With PBE, we obtain for Ca4AsBiO [I4mm] (remark: without LO-TO splitting) a highest optical phonon frequency at Γ of 336 cm⁻¹.
With PBE, we obtain for h-TiAl<sub>2</sub> (uniaxial [100] strain of +2.4%) (remark: without LO-TO splitting) a highest optical phonon frequency at Γ of 346 cm⁻¹.